Simulation summary

| Compound | Space group | Case | Functional | Remark | Formation energy [eV] |
|---|---|---|---|---|---|
| hexagonal molybdenum niobium telluride MoNbTe4 | No. 187 | point defect Te_Mo (q = 0), 24 atoms per supercell, pure elements as reference | MACE-MPA-0 (machine-learned potential) | doubtful: it includes the strain energy of another functional's geometry | 3.10 |